Computed values

IrSi on Si(111), with segregated Sn was studied in r2SCAN with HSE06 band edges (remark: this method failed its lab check), where its n-type Schottky barrier equals 0.72 eV and its p-type Schottky barrier equals 0.40 eV.